monoanion [Ge(C₉H₆NO)(OH)₄]⁻ in water solution, octahedral, singlet, ligand bound by 1 phenolic O and 1 ring N; ligand, in any protonation state: 8-hydroxyquinolinate by B3LYP-D4/C-PCM with no outer waters → largest harmonic vibrational wave number ν̃ 3819 cm-1
ordered In₀.₅Al₀.₅P (space group P-4m2), Pt_Al center by HSE06 hybrid DFT → spectral width of the emission at T = 300 K (e⁻ capture, initial q = 0) 0.26 eV
zinc blende AlN with Ga on 16.7% of the cation sites and Gd on 16.7% of the cation sites, stress-free, one quasi-random Al32Ga8Gd8N48 cell by HSE06 on r²SCAN+rVV10 geometries (remark: not checked against measurements; sensitive to the k-mesh or electronic state) → relative energy with respect to the wurtzite phase 48.5 meV per formula unit
m-zirconium oxide, Ta_Zr–Hᵢ complex, charge +1, spin 1/2, about C1 symmetry, nucleus: Ta with 7 O at 2.06 to 2.20 Å and 1 H at 2.36 Å, part of the defect and with the most spin by PBEsol on HSE06 geometries (remark: this charge is never the stable one) → local spin population from Voronoi analysis 0.505 electrons